Simulation summary

- surface reaction H2O* + F* ⟶ HF* + OH* on the Ir(211) slab: optB88-vdW//rev-vdW-DF2 (remark: the same calculation in rev-vdW-DF2 missed its lab check; the saddle is mainly another motion than the bond's breaking) energy barrier measured from the isolated adsorbed reactants 0.28 eV
- the reaction CH3C(CH)OH* + O* → CH3C(C)OH* + OH* on Ru(0001): RPBE//rev-vdW-DF2 energy barrier measured from the isolated adsorbed reactants 1.13 eV
- the reaction N2H4* + Br* → NH2NH* + HBr* on Mo(110): RPBE//rev-vdW-DF2 (remark: only an estimate, as no saddle converged) energy barrier measured from the isolated adsorbed reactants 1.84 eV
- the reaction CCCHO* + O* → CCCO* + OH* on Rh(211): optB88-vdW//rev-vdW-DF2 (remark: the same calculation in rev-vdW-DF2 missed its lab check) energy barrier measured from the isolated adsorbed reactants 1.23 eV
- the reaction CoCp(CO)2* + O* → CoCp(CO)* + CO2* on Co(0001): rev-vdW-DF2 (remark: this method missed its lab check; only an estimate, as no saddle converged) energy barrier measured from the isolated adsorbed reactants 0.94 eV
- reaction Ti(CH3CH(CH3)O)2* + H* → Ti(CH3CH(CH3)O)* + CH3CH(CH3)OH* on N/Ti-terminated TiN(100): RPBE//rev-vdW-DF2 energy barrier measured from the isolated adsorbed reactants 2.09 eV
- the reaction CH2C(O)CHC(O)CHO* + O* → CH2C(O)CHC(O)CO* + OH* on Cu(111): rev-vdW-DF2 (remark: this method missed its lab check) energy barrier measured from the isolated adsorbed reactants 0.88 eV
- elementary step ScBr3* + AlI2* → AlBrI2* + ScBr2* on Al/Sc-terminated Al3Sc(111): rev-vdW-DF2 (remark: this method missed its lab check; the barrier may be too low, as DFT didn't follow the whole path; the top lies below the separated reactants or products) energy barrier measured from the isolated adsorbed reactants 0.47 eV
- surface reaction H2* + O* → OH* + H* on the Si-terminated tetragonal MoSi2(112) surface: optB88-vdW//rev-vdW-DF2 (remark: the same calculation in rev-vdW-DF2 missed its lab check; the surface itself rearranges) energy barrier measured from the isolated adsorbed reactants 0.85 eV